First-principles data

Task: estimate the PBEsol result for SnMnNP (space group P3m1) (uniaxially strained by +1% along [11̄00], zero transverse strain).
Answer: density of electronic states g(E) within roughly 0.2 eV on either side of the Fermi level 0.515 states/eV per atom, average Fermi velocity 3.061 10⁵ m/s, electron spin polarization in an energy window around E_F -26.88 %, maximum site-projected spin moment 2.037 μB, strain energy per atom 0.525 meV atom⁻¹ and σ_uniaxial (tensile > 0) 1.095 GPa